First-principles data

zb-AlGaN₂ layer (thickness d = 20 µm, doping N = 4 × 10¹⁵ cm⁻³) by PBE bands corrected to HSE06 with PBE electron-phonon scattering, in energy-diffusion and device equations → breakdown voltage 3860 V
Al₃GaAs₄ film of thickness 1.4 µm and doping density 2 × 10^16 cm^-3 by VASP (PBE) → breakdown voltage 39.6 V, log10 of the tunnelling current at breakdown -14.2 A/cm², field at which holes ionise 10⁴ times per cm 0.408 MV/cm
Al₃InAsP₃ with a thickness of 1.5 µm and a doping concentration of 1 × 10¹⁵ cm⁻³ by VASP (mBJ) → breakdown voltage 97.8 V, electrons' ionisation threshold 3.60 eV, electrons' drift velocity at breakdown 0.605 10⁷ cm/s
AlInAs₂ with a thickness of 0.5 µm and a doping concentration of 1 × 10¹⁵ cm⁻³ by VASP (PBE) → breakdown voltage 19.7 V, log10 of the tunnelling current at breakdown 2.28 A/cm², electrons' ionisation threshold 2.67 eV, electrons' drift velocity at breakdown 0.545 10⁷ cm/s
AlP with a thickness of 1 µm and a doping concentration of 1 × 10¹⁵ cm⁻³ by VASP (PBE) → breakdown voltage 57.2 V, electrons' ionisation threshold 3.20 eV, electrons' drift velocity at breakdown 0.830 10⁷ cm/s
1.42 µm of AlGaAsP, doped to 1e15 cm⁻³ by diode avalanche simulation with ionisation coefficients from HSE06-matched PBE bands and PBE phonons → breakdown voltage 69.2 V
3C-Al₂GaInN₄ (thickness 10 µm, doping 1e16 cm⁻³) by Quantum ESPRESSO (PBE) → breakdown voltage 1190 V, log10 of the tunnelling current at breakdown -0.421 A/cm², holes' ionisation threshold 2.64 eV
zb-SiC layer (thickness d = 11 µm, doping N = 7 × 10¹⁵ cm⁻³) by VASP (PBE) → breakdown voltage 490 V, peak field at breakdown 1.09 MV/cm, field at which electrons ionise 10⁴ times per cm 1.08 MV/cm